Calculated properties

formula & space group & system & functional & bulk modulus K [GPa] & lab value \\
\hline
tetragonal Al2WO6 & P42/mnm & - & r²SCAN+U & 242 & - \\
tetragonal TlInSe2 & - & - & r²SCAN+rVV10 & 32 & - \\
orthorhombic TiTc2O6 & Pbcn & NM calculation & r²SCAN+U & 245 & - \\
orthorhombic Pt5CuIn4 & Pmm2 & - & BEEF-vdW & 121 & - \\
orthorhombic CoPd5Si3 & Amm2 & - & DFT-PBEsol & 203 & - \\
hexagonal VZn2 & P6/mmm & - & r²SCAN+D4 & 112 & - \\
orthorhombic BeB2C2 & Pnnm & - & DFT (r2SCAN) & 279 & - \\
MnFe3In4O12 & C2/c & - & r²SCAN+U+rVV10 & 184 & - \\
hexagonal BaAl(BO3)F2 & P-62c & - & DFT (r2SCAN) & 79 & - \\
monoclinic LiTiO2 & C2/m & - & DFT-PBEsol & 170 & - \\
monoclinic Y2ScZrO5N & P21 & - & DFT (r2SCAN) & 183 & - \\
tetragonal YFe10Ge2 & I4/mmm & - & DFT (r2SCAN) & 125 & - \\
Si2O3F2 & R-3m & - & DFT (r2SCAN) & 49 & - \\
NaBaGeTaO6 & F-43m & - & DFT (r2SCAN) & 197 & - \\
trigonal Cr2C & P-3m1 & NM calculation & DFT (r2SCAN) & 270 & - \\
orthorhombic K3OsNb2O9 & Cmcm & - & DFT (r2SCAN) & 200 & - \\
rhombohedral ZnMoN2 & R3m & - & DFT (r2SCAN) & 275 & - \\
Cd4TeSe3 & Cm & - & r²SCAN+rVV10 & 51 & - \\
cubic NiPd6In & Fm-3m & - & DFT (r2SCAN) & 167 & - \\
hexagonal NbMnSi & P-62m & - & DFT-PBEsol & 207 & - \\
monoclinic GaV2O4 & Cm & - & r²SCAN+U & 207 & - \\
Fe3NiP2 & Pmc21 & - & DFT (r2SCAN) & 178 & - \\
tetragonal LiMnP & P4/nmm & - & DFT (r2SCAN) & 54 & - \\
monoclinic CuV12O30 & C2/m & - & DFT (r2SCAN) & 72 & - \\
tetragonal TiRu2O6 & P42/mnm & NM calculation & r²SCAN+U & 268 & - \\
hexagonal NiO & P63/mmc & - & r²SCAN+rVV10 & 220 & NiO (NaCl type, Fm-3m): bulk modulus 196 GPa \\
hexagonal FeIr & P63/mmc & - & DFT (r2SCAN) & 253 & - \\
trigonal SrSn2Bi2As4 & P-3m1 & - & DFT-PBEsol & 46 & - \\
hexagonal ordered Cs0.5Rb0.5AgNO3F & P-6m2 & - & DFT (r2SCAN) & 34 & - \\
tetragonal KCoO2 & I-42d & - & r²SCAN+U & 62 & - \\
MnIrAl & P4/mmm & - & DFT (r2SCAN) & 158 & - \\
rhombohedral Th2Mn3Al & R-3m & - & DFT (r2SCAN) & 64 & - \\